PdNa2F5 (P21/c) / r2SCAN+rVV10 / G-modulus 16 GPa / modulus of elasticity in tension 44 GPa
InBa (Cmcm) / DFT (r2SCAN) / G-modulus 16 GPa / modulus of elasticity in tension 40 GPa